Calculated properties

Ca₂CdO₆Se (space group No. 148) / DFT-HSE06 (remark: without LO-TO splitting) / highest-frequency Γ mode without LO–TO splitting 744 cm⁻¹
PbSSeSn (space group No. 10), +1.6% biaxial strain in the (010) plane, other dimensions held / DFT-PBEsol (remark: without LO-TO splitting) / highest-frequency Γ mode without LO–TO splitting 197 cm⁻¹
K5H4Cl (space group Immm) / DFT-HSE06 / calculated minimum direct energy gap 4.731 eV
AlCo₃Ti₂ (space group No. 123) / PET-OMat-S (machine-learned potential) / lowest zone-centre optic mode frequency (negative when imaginary) 125.7 cm⁻¹